Computed values

At the MACE-MPA-0 (machine-learned potential) level, B substituting for Zn in ZnGaAlS4 (space group I-4) (1 in 5) shows a substitutional energy of 2.1 eV.

At the LAK level, Hf2ZnAl3 (space group R-3m) shows a density of states within about 0.4 eV of the Fermi energy of 0.379 states/eV per atom.

At the GGA-PBEsol level, a neutral In vacancy (6-fold site) in MnSnIn4S8 (space group R3m) (28-atom cell) (remark: not the ground state) shows a mean outward displacement of first-shell atoms from the defect site of -0.088 angstrom and a maximum atomic displacement in the host lattice of 0.333 angstrom.

At the HSE06 level, the (1 1 0) face of SrY2Te4 (space group Cmcm) (8.3-Å-thick slab) shows a calculated direct band gap of 2.531 eV.

At the AM05 level, B2 WMo (space group Pm-3m) shows a density of states within about 0.4 eV of the Fermi energy of 0.533 states/eV per atom.

At the GGA-PBEsol level, a neutral missing Ni atom (site 1 of 3) in Y2Ni4CuAs3 (space group P-4m2) (30-atom cell, μi = μi(pure element)) shows a defect formation enthalpy ΔHf of 0.8 eV.

At the r²SCAN level, Si at the Ge position (3-fold site) in Ca3Pt2Rh2Ge4 (space group C2/m) (1-in-12 replacement) shows a cell parameter a of 5.909 angstrom, a length of lattice vector b of 24.75 angstrom, a c-axis lattice parameter of 4.186 angstrom, an avg. dopant–NN distance (3 neighbors) of 2.345 angstrom and an atomic volume change ΔΩ/Ω0 of -0.342 %.

According to GGA-PBEsol, Ti4NiGaN2 (space group P-6m2) has a density of states within about 0.4 eV of the Fermi energy of 0.623 states/eV per atom.